DFT results

## underdense amorphous InGaZnO4 of density 4.75 g/cm³, Ga atom (bonded to 4 O; 2.95 Å from the defect) at an O vacancy holding two H (charge 0; as two H on metals; the missing O was bonded to 1 In, 1 Ga and 1 Zn; nearest metals Ga at 2.0 Å, Zn at 2.2 Å, In at 2.2 Å, Ga at 3.0 Å and Zn at 3.7 Å)
r²SCAN results
remark: such values missed their lab check; a learned potential made the glass
quadrupole coupling C_Q of ⁷¹Ga: -12.3 MHz
field-gradient asymmetry η: 0.88